Compound; Case; Method; Remark; Lowest-energy removal cost among the sites examined, any ligands taken off the surface [eV]
O-covered W(110) at a coverage of 21.2 O atoms/nm², starting from the clean surface; removal of one surface atom as WO3(g), periodic surface cell, 0.85 nm² in area; rev-vdW-DF2//r2SCAN+rVV10; "not checked against measurements; a rebuilt layer, which a real surface needn't reach; an upper bound; this coverage is unstable against its neighbours, or a lower structure was missed"; 5.17